First-principles data

We ran HSE06+SOC on positive charge carriers (holes) in hexagonal cadmium monosulfide and found that its Seebeck coefficient at 600 K (doping 1e+18 per cm³) is 676 μV/K, its Seebeck coefficient at 600 K (doping 1e+19 per cm³) is 478 μV/K, its Seebeck coefficient at 600 K (doping 1e+20 per cm³) is 286 μV/K and its Seebeck coefficient at 600 K (doping 1e+21 per cm³) is 120 μV/K.

We ran DFT (r2SCAN) on SrSi₆N₈ (space group #44) and found that its highest polar longitudinal frequency is 1177 cm-1.

When strontium selenite (SrSeO₃) (space group #11) is calculated with DFT (r2SCAN) (remark: has imaginary modes; without LO-TO splitting), the highest zone-center phonon is 809 cm-1.

We ran DFT (r2SCAN) on Sc3Ga5O12 (space group Ia-3d) and found that its nearest neighbours (Ga–O) is 1.83 Å and its nearest neighbours (Sc–O) is 2.25 Å.